Calculated properties

Formula, Case, Method, Remark, Quadrupole coupling eQVzz/h of ⁹⁹Tc [MHz]
Si-I, "Tc at an interstitial site, charge 0, spin 1/2, about D2d symmetry, nucleus: Tc with 10 Si at 2.43 to 2.74 Å, part of the defect and with the most spin", PBEsol on HSE06 geometries, "not checked against measurements; not a gapped ground state in this method; sensitive to the k-mesh; rough, as it's sensitive to the k-mesh", -4.41